Q: What does rVV10 give for RhRu6Pt [P-6m2] (on the lattice of RhCo6Pt)?
A: The calculated VBM–CBM gap is 0.0 eV.

Q: What does HSE06 give for SnCdAg2STe3 [Cc]?
A: The mean atomic volume is 32 Å³ per atom.